Relaxed structures from a DFT study of the etch step (*Si)(*SiH)2SiBr + HBr(g) → (*Si)(*SiH)SiBr2 + *SiH2 (HBr breaking the Si-Si chain bond) on Si(110), with one H on each top Si atom

They can include metastable forms, forms that only their symmetry keeps from distorting, and reference structures, such as a clean host or a free molecule. Many lattices were held, and may come from another functional. Learned potentials proposed many of the starting structures, and made any amorphous part.

A slab (2 Br, 24 H and 60 Si atoms), relaxed in r2SCAN+rVV10 with the first 24 atoms held:
86
Lattice="11.531 0 0 0 10.8715 0 0 0 27.5" pbc="T T F"
H 0 0.874 6
H 3.844 0.874 6
H 7.687 0.874 6
H 1.922 3.203 6
H 5.766 3.203 6
H 9.609 3.203 6
H 0 6.309 6
H 3.844 6.309 6
H 7.687 6.309 6
H 1.922 8.639 6
H 5.766 8.639 6
H 9.609 8.639 6
Si 0 0 7.214
Si 3.844 0 7.214
Si 7.687 0 7.214
Si 1.922 4.077 7.214
Si 5.766 4.077 7.214
Si 9.609 4.077 7.214
Si 0 5.436 7.214
Si 3.844 5.436 7.214
Si 7.687 5.436 7.214
Si 1.922 9.513 7.214
Si 5.766 9.513 7.214
Si 9.609 9.513 7.214
Si 0 1.363 9.123
Si 3.845 1.359 9.127
Si 7.688 1.359 9.128
Si 1.924 2.717 9.124
Si 5.766 2.717 9.129
Si 9.608 2.716 9.125
Si 0.001 6.795 9.125
Si 3.845 6.795 9.124
Si 7.686 6.795 9.124
Si 1.922 8.153 9.125
Si 5.766 8.155 9.126
Si 9.609 8.153 9.125
Si 0 0.006 11.04
Si 3.845 0.004 11.049
Si 7.687 0.004 11.048
Si 1.924 4.072 11.044
Si 9.608 4.073 11.043
Si 0.001 5.426 11.037
Si 3.844 5.433 11.039
Si 7.687 5.433 11.038
Si 1.92 9.519 11.037
Si 5.766 9.518 11.043
Si 9.612 9.518 11.037
Si 5.765 4.075 11.054
Si 3.841 6.812 12.938
Si 7.691 6.811 12.937
Si 1.912 8.151 12.944
Si 9.622 8.15 12.944
Si 0.001 1.356 12.966
Si 3.839 1.35 12.982
Si 7.694 1.351 12.98
Si 1.923 2.716 12.966
Si 5.766 2.704 12.98
Si 9.61 2.716 12.965
Si 0.001 6.783 12.951
Si 5.766 8.165 12.962
Si 5.764 4.169 14.823
Si 1.923 4.087 14.872
Si 9.607 4.087 14.871
Si 0 5.427 14.87
Si 3.82 5.464 14.854
Si 7.71 5.463 14.852
Si 1.915 9.496 14.861
Si 5.767 9.512 14.887
Si 9.619 9.497 14.86
Si 0.001 10.849 14.868
Si 3.831 10.835 14.881
Si 7.702 10.837 14.88
H 0 0.844 16.085
H 3.782 0.818 16.101
H 7.751 0.819 16.101
H 1.939 3.224 16.091
H 9.591 3.223 16.09
H 3.846 6.325 16.072
H 7.683 6.324 16.071
H 11.53 6.305 16.078
H 1.908 8.616 16.068
H 5.768 8.621 16.086
H 9.626 8.617 16.067
Br 5.764 3.027 16.795
H 5.747 5.187 18.087
Br 5.747 6.465 18.738
